DFT results

N2S3Cl2 in P2_1, No. 4 by r²SCAN+rVV10 => calculated density 2.22 g/cc, decomposition energy (negative if stable) 324 meV atom⁻¹, energy of cohesion 2.89 eV atom⁻¹